Calculated properties

According to PBEsol, a neutral Si-on-C antisite in GeSiCSn (I212121) (32-atom cell) has a calculated electronic gap between occupied and empty levels of 0.000 eV. At the HSE06 level, a neutral Hg vacancy (site 1 of 2) in HgZn2S3 (R3) (24-atom cell) shows a calculated electronic gap between occupied and empty levels of 0.000 eV. According to r2SCAN, Er substituting for Ca in orthorhombic CaZrO3 (Pnma) (1 in 8) has a calculated electronic gap between occupied and empty levels of 0.000 eV. According to evGW0@r2SCAN, Sb_In in WZ indium(III) phosphide (1-in-24 replacement) has a calculated electronic gap between occupied and empty levels of 0.612 eV. According to SOGGA11-X, LiCaUF8 (I-4) has a calculated electronic gap between occupied and empty levels of 6.702 eV and a maximum atom-resolved spin moment of 1.004 μ_B. At the PBEsol level, diindium tritelluride (Cm) shows a calculated electronic gap between occupied and empty levels of 0.107 eV. According to HSE06+D3(BJ), V_Te⁰ in AsAuTe (Pca2₁) (24-atom host supercell) has a calculated electronic gap between occupied and empty levels of 0.157 eV. According to rVV10, MoS₅Te₃W₃ (Pm) has a calculated electronic gap between occupied and empty levels of 0.000 eV.